formula & space group & method & result \\
\hline
Zr$_3$Al$_3$C & Fd$\bar{3}$m & r2SCAN meta-GGA & modulus of rigidity (G) 84.2 GPa; modulus of elasticity 209 GPa; Poisson's coefficient ν 0.24; ρ$_{calc}$ 5.12 g/cm3; inverse volume compressibility 135 GPa; universal anisotropic index 0.00 \\
Gd3Ni6Si2 & Im-3m & r2SCAN meta-GGA & relative change in magnetic moment per unit volumetric strain, (dM/M)/(dV/V) 0.07; inverse volume compressibility 121 GPa \\